{"formula": "Sr4In3AuN4", "sg": "I4mm, No. 107", "case": "(001) plane strained biaxially by +0.75%", "xc": "DFT-r2SCAN", "strain normal to the (001) plane [%]": -0.384}
{"formula": "BaMgAu", "sg": "P-62m", "case": "-1.5% uniaxial strain along [11-20]", "xc": "DFT-r2SCAN", "energy relative to the unstrained cell [meV/atom]": -2.371, "uniaxial stress, positive in tension [GPa]": -0.136}